First-principles data

formula  space group  case  theory  result
CsSc10Te12  P2_1/m  -  r²SCAN  heat of formation -1.40 eV/atom
Mn15O16  I41/amd  -  r2SCAN+U  crystal density 5.19 g/cm^3; ΔE vs. competing phases 14 meV per atom
IrPt3Sn4  P-3m1  (01-11) surface  r²SCAN  surface energy per unit area 1.27 J/m2
Sc2NiGa  Fm-3m  -  r²SCAN  magnetic moment per atom 0.00 μB/atom